When the (001) surface plane of Sc$_4$TaN$_5$ (I4/m, #87) is calculated with r2SCAN, the surface energy σ is 1.4 J m⁻².
We ran r2SCAN on the (110) surface of PdSi64 (P-43m) (remark: may be polar) and found that its surface energy σ is 1.6 J m⁻².
We ran r²SCAN+rVV10 on the (10-1) surface of SnS2O6F2 (P21/c) and found that its surface energy σ is 0.3 J m⁻².
We ran r2SCAN on the (001) surface plane of Sc$_3$SnO (P4/mbm, #127) and found that its surface energy σ is 1.1 J m⁻².
When the (010) surface plane of Mg$_2$Pd$_2$Ga (C2/c, #15) is calculated with r2SCAN, the surface energy σ is 1.1 J m⁻².
When the (010) surface plane of sinoite (Si$_2$ON$_2$) is calculated with PBEsol, the surface energy σ is 2.2 J m⁻².
We ran r²SCAN+U on the (111) surface of Ca2MnSnO6 (P21/c) and found that its surface energy σ is 1.4 J m⁻².
We ran r2SCAN on the (001) surface plane of MgIr$_2$Si$_2$ (I4/mmm, #139) and found that its surface energy σ is 1.2 J m⁻².
We ran r2SCAN on the (132) surface of beta-Y2Si2O7 (C2/m) and found that its surface energy σ is 1.2 J m⁻².
When the (010) surface of Cu3AsS4 (Pmn21) is calculated with r2SCAN, the surface energy σ is 0.3 J m⁻².
We ran r2SCAN on the (411) surface plane of Os$_3$Si$_7$ (Im$\bar{3}$m, #229) and found that its surface energy σ is 1.5 J m⁻².
We ran r2SCAN on the (10$\bar{1}$0) surface plane of TbNb$_6$Sn$_6$ (P6/mmm, #191) and found that its surface energy σ is 1.7 J m⁻².
We ran r2SCAN on the (221) surface plane of ThCo$_2$Ni$_3$ (Cmmm, #65) and found that its surface energy σ is 2.0 J m⁻².
We ran r2SCAN on the (01$\bar{1}$8) surface plane of ZrFe$_3$ (R$\bar{3}$m, #166) and found that its surface energy σ is 2.3 J m⁻².
We ran r²SCAN+rVV10 on the (121) surface plane of CuInSnS$_4$ (Imma, #74) and found that its surface energy σ is 0.6 J m⁻².
We ran r²SCAN+rVV10 on the (111) surface plane of monoclinic ZnMoO$_4$ and found that its surface energy σ is 0.8 J m⁻².